compound & space group & theory & formation energy from the elements [eV per atom] \\
\hline
CoHf2O5 & P21/m & r2SCAN+U & -3.21 \\
ScVAsSe$_2$ & P2$_1$/m & r2SCAN+rVV10 & -1.11 \\
Mg$_3$Rh$_2$Sb$_4$ & R$\bar{3}$m & r2SCAN+rVV10 & -0.41 \\
MgMn$_2$Pd$_3$ & C2/m & r²SCAN & -0.58 \\